At the DFT-PBEsol level, NbCo5 (Cmmm) (remark: without LO-TO splitting) shows a highest-frequency Γ mode without LO–TO splitting of 281 cm⁻¹. At the DFT-PBEsol level, Mn₂FeSn intermetallic (F4̄3m) (remark: doubtful; without LO-TO splitting) shows a highest-frequency Γ mode without LO–TO splitting of 266 cm⁻¹.